Calculated properties

| formula | case | theory | remark | electron-impact total ionization cross section (TICS) at 70 eV [Å²] | electron-impact total ionization cross section (TICS) at 100 eV [Å²] | electron-impact total ionization cross section (TICS) at 200 eV [Å²] | electron-impact total ionization cross section (TICS) at 500 eV [Å²] | electron-impact total ionization cross section (TICS) at 1000 eV [Å²] |
|---|---|---|---|---|---|---|---|---|
| gaseous SiClBr | name: bromochlorosilylene | binary-encounter-Bethe (BEB) theory on G0W0 levels//ωB97X-D3(BJ) | not checked against measurements | 11.1 | 10.3 | 7.66 | 4.26 | 2.52 |
| gaseous Pt(CO)2(NCMe) | name: (acetonitrile)dicarbonylplatinum | binary-encounter-Bethe (BEB) theory on G0W0 levels//ωB97X-D3(BJ) | not checked against measurements | 19.2 | 19.1 | 15.8 | 9.58 | 5.89 |